DFT results

Within r2SCAN+rVV10, a shorted Hf0.5Zr0.5O2-based FeCAP (Pca21 phase, (111) orientation) with Pt(111) electrodes (6 cation planes thick, ordered alloy, fcc Pt strained to fit the film, abrupt single-domain model, polarization counted from cubic fluorite, with 1/2 O removed for each outermost cation at its top interface, polarized away from the top interface, planes counted from the interface that the polarization points away from) (remark: not checked against measurements) is found to have a mean cation Bader charge in cation plane 1 of 2.52 e, a mean cation Bader charge in cation plane 2 of 2.67 e, a mean cation Bader charge in cation plane 3 of 2.67 e, a mean cation Bader charge in cation plane 4 of 2.67 e, a mean cation Bader charge in cation plane 5 of 2.67 e and a mean cation Bader charge in cation plane 6 of 2.57 e.